* pristine α-Al2O3(0001), F atom (bonded to W, and to Al of the surface; F-W 2.22 Å, F-surface Al 1.75 Å) of intact adsorbed WF6, coverage 0.73 per nm²: r²SCAN ΔSCF on r²SCAN+rVV10 geometries (remark: its lab check passed, but had no case like this; partly dissociated, with a bond stretched by over 18%; at best metastable, as a reacted form is lower; a bond of the surface opens) F 1s core-level binding energy (CLBE, from the surface's pre-adsorption vacuum level, aligned to one measured peak) 691.28 eV
* am-SiO2 with a surface OH concentration of 4.1 per nm², F atom (bonded to Si of the surface) of reacted WF6 (split into F5W (on O) and F (on Si)), coverage 0.69 per nm²: HSE06 ΔSCF on r²SCAN+rVV10 geometries (remark: its lab check passed, but had no case like this; one small patch, and a learned potential made the glass; the surface is metastable, as it has a lower form; other products may be lower) F 1s core-level binding energy (CLBE, from the surface's pre-adsorption vacuum level, aligned to one measured peak) 692.47 eV
* amorphous InGaZnO4 with 6.9 OH per nm², F atom (bonded to Si; F-Si 1.63 Å; one of 2 alike) of intact adsorbed SiF4, coverage 0.86 per nm²: HSE06 ΔSCF on r²SCAN+rVV10 geometries (remark: its lab check passed, but had no case like this; one small patch, and a learned potential made the glass; the surface is metastable, as it has a lower form; a bond of the surface opens) F 1s core-level binding energy (CLBE, from the surface's pre-adsorption vacuum level, aligned to one measured peak) 690.52 eV